First-principles data

Formula & System & Functional & Remark & Net Mo growth per cycle (100 °C) [atoms/nm²] \\
\hline
three-step thermal ALD of Mo on the Mo(110) surface with sequential MoBr4, O2 and H2 exposures & doses: 10 Pa for 2 s then 100 Pa for 10 s then 100 Pa for 10 s, with 5 s purges & a mean-field microkinetic model on RPBE//rev-vdW-DF2 (worse than guessing on published processes) & this model missed its lab check; saturation is unsure, as dense layers rebuild the surface; no growth of Mo, with solid Mo4O11 favoured; that may be false, as this functional puts deposition too far uphill & 0.00 \\